Computed values

When the hydroxylated monoclinic ZrO2(-111) surface bearing 4.5 bridging OH/nm², after 0.8 OH/nm² were substituted by Cl (simulation cell with a 1.33 nm² cross-section parallel to the surface) is calculated with r2SCAN+rVV10 (remark: from a provisional projection), the average ICOHP of the Cl-Zr bonds for added Cl coordinated to 1 Zr is -3.18 eV and the ICOBI-derived mean bond order of Cl–Zr bonds formed by added Cl having 1 Zr in the first coordination shell is 0.51.